DFT results

| Formula | Space group | Functional | Average distance between each Te atom and its closest neighbour [Å] | Average distance between each Se atom and its closest neighbour [Å] |
|---|---|---|---|---|
| ordered BiNbTe1.5Se2.5 | Pm | PBE+D3(BJ) | 2.902 | 2.560 |